First-principles data

SrSiO₃ [No. 2], 600 K | r2SCAN meta-GGA | lattice thermal conductivity 1.5 W/(m K) | isotopically pure lattice thermal conductivity 1.5 W/(m K) | lattice thermal conductivity in 100 nm grains 1.3 W/(m K) | lattice thermal diffusivity 0.57 mm²/s | isochoric heat capacity 2.59 MJ/(m³ K) | heat capacity weighted anharmonic linewidth percent of frequency 4.3
CuHg₂BS₄ [No. 82], free holes | r²SCAN with spin–orbit coupling (remark: The undoped crystal's own electrons and holes change the coefficient by 10 μV/K or more up to 10¹⁹ per cm³ at 600 K and up to 10²⁰ at 900 K, and the second set's often at heavier doping and lower temperature too. Those values, of which some even have their sign reversed, hang on the gap, and on giving electrons and holes the same relaxation time. r2SCAN usually makes a gap too narrow. HSE06 gives these bands a gap of 1.27 eV) | Seebeck coefficient at 900 K (doping 1e+18 per cm³) -178 μV/K | Seebeck coefficient at 900 K (doping 1e+19 per cm³) 104 μV/K | Seebeck coefficient at 900 K (doping 1e+20 per cm³) 379 μV/K | Seebeck coefficient at 900 K (doping 1e+21 per cm³) 205 μV/K